First-principles data

1. Am₄Al₆O₁₂Te in No. 217: r²SCAN μ_0M 0.80 T
2. MnH₆S₄O₁₆ in No. 14: r2SCAN+U+rVV10 μ_0M 0.20 T
3. Pu₄KS₈ in No. 12: r2SCAN+rVV10 μ_0M 0.47 T, spin polarization P at the Fermi energy 100 %
4. HfTiMn2 in P4/mmm: r²SCAN μ_0M 0.67 T, spin polarization P at the Fermi energy -45 %
5. Zn₂MgSr₆ in No. 71: r²SCAN μ_0M 0.009 T, spin polarization P at the Fermi energy 5 %
6. Y4PdGa3 in Pmm2: r²SCAN μ_0M 0.020 T, spin polarization P at the Fermi energy -3 %
7. VRh₂Na₃Se₆ in No. 12: r²SCAN μ_0M 0.094 T
8. ZnFe₂Ti₂ in No. 71: r²SCAN μ_0M 0.25 T, spin polarization P at the Fermi energy -25 %
9. Co₄Hf₃Ge₂Si₂ in No. 71: r²SCAN μ_0M 0.15 T, spin polarization P at the Fermi energy 1 %
10. SnRhBa₄ in No. 15: r²SCAN μ_0M 0.042 T, spin polarization P at the Fermi energy 17 %
11. Np₂UCs₂Te₆ in No. 12: r2SCAN+rVV10 μ_0M 0.24 T, spin polarization P at the Fermi energy 100 %
12. Pu₃Ba₄LiO₁₂ in No. 12: r²SCAN μ_0M 0.11 T